{"formula": "amorphous oxide of Ga and Zn in the atomic ratio 5:1", "case": "Ga atom (bonded to 5 O at 1.83 to 2.08 Å), undefected host, quenched structure no. 3", "xc": "HSE06 on r2SCAN geometries", "remark": "such values missed their lab check; a learned potential made the glass", "C_Q(⁷¹Ga) [MHz]": 24.4}